Simulation summary

formula & space group & system & theory & largest spin moment on one atom [μB] \\
\hline
EuBaHfTiO6 & F-43m & -3% biaxial strain in the (001) plane & r2SCAN & 6.510 \\